Calculated properties

Crystal, Space group, experiment, Method, Computed smallest valence-to-conduction band separation at the same k-point [eV], Density [g/cc]
cubic O2Pt, Fd-3m, O2Pt (phase not stated): density = 10200 kg/m³ (298 K), DFT-HSE06, 3.59, 9.16